{"formula": "amorphous InGaZnO4", "case": "O atom (bonded to 1 In and 2 Zn; 3.79 Å from the defect) at interstitial H (charge +1; as a hydroxyl; nearest metals In at 2.5 Å, Ga at 2.5 Å, Zn at 2.5 Å, In at 2.5 Å and In at 3.0 Å)", "xc": "r2SCAN", "remark": "such values missed their lab check; a learned potential made the glass", "quadrupole coupling C_Q of ¹⁷O [MHz]": 5.87, "field-gradient asymmetry η": 0.65}